Task: estimate the GW (G0W0 from r²SCAN) result for C18H10S4 [P-1] (at 4 GPa).
Answer: calculated band gap 1.5 eV

Q: What does HSE12s give for NbMoAs4 [P2/m] ([010]–[001] shear strain: +2.25%)?
A: The calculated band gap is 0.0 eV.